First-principles data

In2O3 (Pbcn), -1.5% uniaxial strain along [010] by CHGNet 0.3.0 (machine-learned potential) => energy relative to the unstrained cell 1.240 meV/atom, uniaxial stress, positive in tension -1.987 GPa
rhombohedral Ga2Al3P3As2 (R3m), (0001) plane strained biaxially by -0.5% by r2SCAN+rVV10 => energy relative to the unstrained cell 0.645 meV/atom, mean in-plane stress, positive in tension -0.982 GPa
orthorhombic Ag2CdSiS4 (Pmn2_1), applied [010]–[100] shear of +2.4% by DFT (r2SCAN) => energy relative to the unstrained cell 0.552 meV/atom, shear stress 0.331 GPa
rhombohedral MgHg2ZnSe4 (R3m), +0.8% uniaxial strain parallel to [0001] by SevenNet-0 (machine-learned potential) => energy relative to the unstrained cell 0.311 meV/atom, uniaxial stress, positive in tension 0.446 GPa
rhombohedral CdHg2Zn2Se5 (R3m), +3.6% biaxial strain in (0001), no Poisson relaxation by PET-OMAD-S (machine-learned potential) => energy relative to the unstrained cell 23.43 meV/atom, mean in-plane stress, positive in tension 3.709 GPa
trigonal MgZn2S2Se (P3m1), (0001) plane strained biaxially by +1% by DFT (PBEsol) => energy relative to the unstrained cell 1.569 meV/atom, mean in-plane stress, positive in tension 1.225 GPa
orthorhombic SiC (Imm2), (010) plane strained biaxially by +1.5% by CHGNet 0.3.0 (machine-learned potential) => energy relative to the unstrained cell 5.747 meV/atom, mean in-plane stress, positive in tension 5.625 GPa
monoclinic BeMg3Te4 (Cm), -1.5% axial strain along [010] at fixed cross-section by DFT (PBEsol) => energy relative to the unstrained cell 1.325 meV/atom, uniaxial stress, positive in tension -0.949 GPa
triclinic In2AlGaSe4 (P1), (001) plane strained biaxially by +0.8% by DFT (PBEsol) => energy relative to the unstrained cell 0.677 meV/atom, mean in-plane stress, positive in tension 0.512 GPa
Ba2IrZnO6 (Fm-3m), +1% biaxial strain in the (001) plane by PET-OMat-S (machine-learned potential) (remark: not the ground state) => energy relative to the unstrained cell 1.281 meV/atom, mean in-plane stress, positive in tension 1.444 GPa
Zr8AgAuIn2 (C2/m), +1% biaxial strain in the (001) plane by hybrid DFT (HSE06) (remark: doubtful) => energy relative to the unstrained cell 1.988 meV/atom
orthorhombic Cd5Se3Te2 (Imm2), (010) plane strained biaxially by +0.8% by bond-order (force field) => energy relative to the unstrained cell 0.889 meV/atom, mean in-plane stress, positive in tension 0.557 GPa